(010)-oriented Sc₆Ni₅Ru surface (space group Cmmm), spin-unpolarized / DFT (r2SCAN) / work function 3.68 eV
(201)-oriented Ti₂TcSi₆ surface (space group C222) / DFT (r2SCAN) / work function 4.27 eV
(011̄8)-oriented Ir₃Al₄ surface (space group R3̄m) / DFT (r2SCAN) / work function 4.77 eV
(110)-oriented MgCoAl₄ surface (space group Cmcm) / DFT (r2SCAN) / work function 3.84 eV
(100)-oriented MnNi₂ surface (space group I4₁/amd) / DFT (r2SCAN) / work function 4.36 eV
(132)-oriented Rh₆CuAl₅ surface (space group Cmmm) / DFT (r2SCAN) / work function 4.76 eV
(301)-oriented beta-Ta surface (space group P4₂/mnm) / DFT (r2SCAN) / work function 3.86 eV [observed: Ta (Im-3m): work function = 4.2 eV (average value)]
(201)-oriented Th₃Ge₂ surface (space group P4/mbm) / DFT (r2SCAN) / work function 3.32 eV
(013)-oriented Zr₂Zn₃Ga surface (space group Fmmm) / DFT (r2SCAN) / work function 4.44 eV
(101)-oriented LiTa₅Ru₆ surface (space group Immm) / DFT (r2SCAN) / work function 3.95 eV
(010)-oriented YCoAl₂ surface (space group Cmcm), spin-unpolarized / DFT (r2SCAN) / work function 2.64 eV
(101̄2)-oriented Ti₂Ni₃Be surface (space group P6₃/mmc) / DFT (r2SCAN) / work function 3.80 eV